Calculated properties

Compound & Functional & Remark & D_0 [eV] \\
\hline
gas-phase WOF$_{4}$(AsH$_{3}$) fragmenting into WF$_{4}$(AsH$_{3}$) and atomic oxygen & CCSD(T)//ωB97X-D3(BJ) & not checked against measurements; some of this molecule's thresholds have a large triples correction & 7.29 \\
gas-phase dissociation Si(CH2SiMe3)F3 → SiF3 + CH2SiMe3 & CCSD(T)//ωB97X-D3(BJ) & not checked against measurements & 4.43 \\